Q: What does r2SCAN give for Fe7Co4Ga in P4/mmm, no. 123?
A: The shear modulus is 101 GPa and the elastic modulus is 258 GPa.